{"compound": "4H-SiC", "space_group": "P63mc", "system": "Ga on Si's site next to Ga on Si's site, 4H polytype, charge -1, spin 1/2, on the hexagonal site of Si and the hexagonal site of Si, about Cs symmetry", "method": "PBEsol on HSE06 geometries", "net spin on all the C atoms [electrons]": 0.88, "net spin on all the Ga atoms [electrons]": 0.05, "net spin on all the Si atoms [electrons]": 0.07}